Computed values

* GeSiSe3 [C2/m], N_Se defect, 4i, frac. coords. 0.15 0 0.59, growth conditions minimizing the defect's E_form: r2SCAN+rVV10 with HSE06 band edges formation energy with Fermi level in mid gap 1.92 eV
* chalcopyrite silver selenogallate, Ga_i defect, under the most favorable growth conditions for the defect: r2SCAN with HSE06 band edges (remark: further charges may be stable) formation energy with Fermi level in mid gap 2.22 eV
* 3R-LaCuO2, Co_Cu defect, under the most favorable growth conditions for the defect: r2SCAN with HSE06 band edges formation energy with Fermi level in mid gap 1.29 eV
* In8As7P [F-43m], V_As defect, 4a position (0, 0, 0), optimal growth conditions for forming this defect: r2SCAN+rVV10 with HSE06 band edges (remark: further charges may be stable) formation energy with Fermi level in mid gap 1.63 eV